First-principles data

BaPdCl6 (R-3m) by PET-OMat-S+D3(BJ) (machine-learned potential) → shear modulus (Hill average) 11.05 GPa, Young's modulus (Hill average) 29.13 GPa, elastic constant C11 30.71 GPa, elastic constant C12 19.51 GPa, elastic constant C13 21.15 GPa, elastic constant C33 73.08 GPa
Sr2Zr3O8 (C2/m) by rigid-ion Morse (force field) → shear modulus (Hill average) 39.69 GPa, Young's modulus (Hill average) 105.1 GPa, Poisson's ratio (Hill average) 0.324, longitudinal speed of sound in a polycrystal 5.733 km/s, transverse speed of sound in a polycrystal 2.926 km/s, elastic Debye temperature 388.2 K
Ag5GaAs (P4/mmm) by PET-OMat-S (machine-learned potential) → shear modulus (Hill average) 17.45 GPa, Young's modulus (Hill average) 48.41 GPa, elastic constant C11 98.69 GPa, elastic constant C12 44.81 GPa, elastic constant C13 68.88 GPa, elastic constant C33 83.06 GPa
PbZrN2 (R-3m) by vdW-DF3-opt2 → shear modulus (Hill average) 96.04 GPa, Young's modulus (Hill average) 238.4 GPa, elastic constant C11 302.6 GPa, elastic constant C12 80.09 GPa, elastic constant C13 77.92 GPa
LuSiO (R-3m) by MACE-MPA-0 (machine-learned potential) → shear modulus (Hill average) 79.80 GPa, Young's modulus (Hill average) 200.3 GPa, elastic constant C11 253.3 GPa, elastic constant C12 92.41 GPa, elastic constant C13 81.63 GPa, elastic constant C33 214.2 GPa
TaNbCN (Cm) by SevenNet-l3i5 (machine-learned potential) → shear modulus (Hill average) 105.1 GPa, Young's modulus (Hill average) 281.4 GPa, highest zone-centre vibration of the computed cell 697.7 cm⁻¹, energy relative to the C2/m order -3.025 meV/atom, Poisson's ratio (Hill average) 0.338, longitudinal speed of sound in a polycrystal 6.224 km/s
MgZn4S3Se2 (I-4m2), on the lattice of CdZn4S3Se2 by PET-MAD-S 1.6 (machine-learned potential) → shear modulus (Hill average) 28.24 GPa, Young's modulus (Hill average) 73.29 GPa, elastic constant C11 107.4 GPa, elastic constant C12 24.48 GPa, elastic constant C13 48.20 GPa, elastic constant C33 86.57 GPa
Rb2GeSb2 (Ibam), in the Rb2SnSb2 lattice by SevenNet-0+D3(BJ) (machine-learned potential) → shear modulus (Hill average) 6.52 GPa, Young's modulus (Hill average) 16.45 GPa, Poisson's ratio (Hill average) 0.261, longitudinal speed of sound in a polycrystal 2.283 km/s, transverse speed of sound in a polycrystal 1.298 km/s, elastic Debye temperature 123.8 K
CoCuAuAgSn4 (Cm) by PET-OMat-S (machine-learned potential) → shear modulus (Hill average) 24.55 GPa, Young's modulus (Hill average) 66.48 GPa, Poisson's ratio (Hill average) 0.354, longitudinal speed of sound in a polycrystal 3.468 km/s, transverse speed of sound in a polycrystal 1.647 km/s, elastic Debye temperature 200.9 K
Cd5ZnSTe5 (Pmm2) by PET-OMat-S (machine-learned potential) → shear modulus (Hill average) 14.98 GPa, Young's modulus (Hill average) 39.71 GPa, Poisson's ratio (Hill average) 0.326, longitudinal speed of sound in a polycrystal 3.279 km/s, transverse speed of sound in a polycrystal 1.667 km/s, elastic Debye temperature 172.9 K
AgSnCl3 (P1) by MACE-MPA-0 (machine-learned potential) → shear modulus (Hill average) 4.53 GPa, Young's modulus (Hill average) 11.95 GPa, Poisson's ratio (Hill average) 0.318, longitudinal speed of sound in a polycrystal 2.287 km/s, transverse speed of sound in a polycrystal 1.182 km/s, elastic Debye temperature 121.5 K
InAl2P2Sb (Imm2) by PET-OMAD-S (machine-learned potential) → shear modulus (Hill average) 29.40 GPa, Young's modulus (Hill average) 76.76 GPa, Poisson's ratio (Hill average) 0.305, Vickers hardness (empirical estimate) 4.439 GPa, longitudinal speed of sound in a polycrystal 5.138 km/s, transverse speed of sound in a polycrystal 2.719 km/s
Ag3NbS2Se2 (Cmm2) by PET-OMat-S (machine-learned potential) → shear modulus (Hill average) 13.24 GPa, Young's modulus (Hill average) 33.41 GPa, Poisson's ratio (Hill average) 0.262, longitudinal speed of sound in a polycrystal 2.999 km/s, transverse speed of sound in a polycrystal 1.704 km/s, elastic Debye temperature 183.4 K
Ge3SeTe2 (P3m1) by vdW-DF-C09 → shear modulus (Hill average) 35.07 GPa, Young's modulus (Hill average) 86.41 GPa, elastic constant C11 114.7 GPa, elastic constant C12 29.41 GPa, elastic constant C13 35.06 GPa
Ba2BiNbO6 (P-1) by SevenNet-0 (machine-learned potential) → shear modulus (Hill average) 39.23 GPa, Young's modulus (Hill average) 106.4 GPa, Poisson's ratio (Hill average) 0.356, longitudinal speed of sound in a polycrystal 5.061 km/s, transverse speed of sound in a polycrystal 2.393 km/s, elastic Debye temperature 316.2 K
V5CoSi2 (P-4m2) by PET-OMat-S (machine-learned potential) → shear modulus (Hill average) 96.78 GPa, Young's modulus (Hill average) 248.2 GPa, elastic constant C11 318.3 GPa, elastic constant C12 135.6 GPa, elastic constant C13 103.1 GPa, elastic constant C33 390.5 GPa
CoPtNi2 (P4/mmm) by EAM (force field) → shear modulus (Hill average) 63.53 GPa, Young's modulus (Hill average) 172.7 GPa, elastic constant C11 251.6 GPa, elastic constant C12 183.5 GPa, elastic constant C13 180.4 GPa, elastic constant C33 244.3 GPa
Cd8SeTe7 (Pmm2) by PET-OMat-S+D3(BJ) (machine-learned potential) → shear modulus (Hill average) 11.86 GPa, Young's modulus (Hill average) 32.43 GPa, Poisson's ratio (Hill average) 0.367, longitudinal speed of sound in a polycrystal 3.138 km/s, transverse speed of sound in a polycrystal 1.439 km/s, elastic Debye temperature 149.2 K
Cu3AuPd6 (C2) by EAM (force field) → shear modulus (Hill average) 43.78 GPa, Young's modulus (Hill average) 120.9 GPa, Poisson's ratio (Hill average) 0.381, longitudinal speed of sound in a polycrystal 4.359 km/s, transverse speed of sound in a polycrystal 1.911 km/s, elastic Debye temperature 265.2 K
TaRu2Al5 (I4/mmm) by MACE-MPA-0 (machine-learned potential) → shear modulus (Hill average) 84.10 GPa, Young's modulus (Hill average) 213.4 GPa, elastic constant C11 255.2 GPa, elastic constant C12 101.7 GPa, elastic constant C13 115.5 GPa, elastic constant C33 210.4 GPa
Y3PSb2 (P-3m1) by PET-OMAD-S (machine-learned potential) → shear modulus (Hill average) 40.61 GPa, Young's modulus (Hill average) 102.1 GPa, elastic constant C11 118.9 GPa, elastic constant C12 35.87 GPa, elastic constant C13 53.42 GPa, elastic constant C33 108.0 GPa
SnGeS4 (P-42c), in the SnGeSe4 lattice by MACE-MPA-0 (machine-learned potential) → shear modulus (Hill average) 8.03 GPa, Young's modulus (Hill average) 19.12 GPa, elastic constant C11 21.56 GPa, elastic constant C12 -0.85 GPa, elastic constant C13 7.72 GPa, elastic constant C33 23.27 GPa
SrPdPO6 (P312) by SevenNet-0 (machine-learned potential) → shear modulus (Hill average) 37.48 GPa, Young's modulus (Hill average) 99.94 GPa, elastic constant C11 205.4 GPa, elastic constant C12 127.0 GPa, elastic constant C13 53.23 GPa, elastic constant C33 108.3 GPa
Ni5AgSe (P4/mmm) by SevenNet-0 (machine-learned potential) → shear modulus (Hill average) 42.51 GPa, Young's modulus (Hill average) 116.1 GPa, elastic constant C11 171.7 GPa, elastic constant C12 116.3 GPa, elastic constant C13 130.0 GPa, elastic constant C33 220.9 GPa